DFT results

Formula	Space group	Theory	Result
orthorhombic Sc3Sb2Te	Immm	r²SCAN+rVV10	electronic density of states at the Fermi level N(E_F) 0.37 per eV per atom
ZrTi3Co2	Cmcm	r²SCAN	ρ × λ (worst axis) 21.5 ×10⁻¹⁶ Ω m²; charge-current spin polarization P_j 12 %
Sr2Pd4Ge3Sb	P-4m2	r²SCAN	plasma frequency 4.53 eV; square root of the mean-square Fermi velocity 6.08 ×10⁵ m/s; ρ·λ 15.2 ×10⁻¹⁶ Ω m²; lowest plasma frequency ω_p 2.62 eV; maximum plasma frequency 5.23 eV; ρ_0λ along the best axis 11.3 ×10⁻¹⁶ Ω m²
Mn3O4F2	P-1	r²SCAN+U	B/G ratio 2.34; v_l 7.60 km s⁻¹; transverse wave speed c_T 3.97 km s⁻¹; v_m 4.44 km s⁻¹; Debye characteristic temperature 606 K; minimal lattice thermal conductivity (k_min) 1.8 W/(m K)